DFT results

When NaLi2Sb (P63mc) is calculated with DFT-LDA, the E_form is -0.58 eV per atom. When K2HCl (R-3m) is calculated with PET-OMAD-S (machine-learned potential), the E_form is -1.09 eV per atom. When Te5Se (C2) is calculated with r2SCAN+D3(BJ), the E_form is 0.00 eV per atom. We ran GGA-PBE on Zn2SeTe (P3m1) and found that its E_form is -0.55 eV per atom. We ran RPBE on L10 NiFe (P4/mmm) (remark: doubtful: it includes the strain energy of another functional's geometry) and found that its E_form is -0.04 eV per atom. We ran PBE+D3 on GeSiO4 (P21/c) (remark: doubtful: it includes the strain energy of another functional's geometry) and found that its E_form is -2.18 eV per atom. We ran GGA-PBEsol on TiTa2Al9 (C2/m) and found that its E_form is -0.36 eV per atom. When PdPtTe2 (Pm) is calculated with WC (remark: doubtful: it includes the strain energy of another functional's geometry), the E_form is -0.25 eV per atom. We ran rev-vdW-DF2 on Ta2Se (P4/nmm) (remark: doubtful: it includes the strain energy of another functional's geometry) and found that its E_form is -0.44 eV per atom. When InGaPAs (Pmc21) is calculated with GGA-PBEsol, the E_form is -0.26 eV per atom. We ran GGA-PBEsol on HfSnO4 (Pmmm) and found that its E_form is -2.70 eV per atom. We ran MACE-MPA-0 (machine-learned potential) on Ca4SeS3O12 (Pm) and found that its E_form is -2.22 eV per atom. We ran SCAN on W2Mo2SeSTe6 (Cm) (remark: doubtful: it includes the strain energy of another functional's geometry) and found that its E_form is -0.25 eV per atom. When Cd2HgZn2Se3S2 (Cm) is calculated with PW91 (remark: doubtful: it includes the strain energy of another functional's geometry), the E_form is -0.60 eV per atom. We ran DFT-LDA on MoReS4 (Pm) (remark: doubtful: it includes the strain energy of another functional's geometry) and found that its E_form is -0.78 eV per atom. We ran MACE-MPA-0+D3(BJ) (machine-learned potential) on spinel LiZnNbO4 and found that its E_form is -2.36 eV per atom.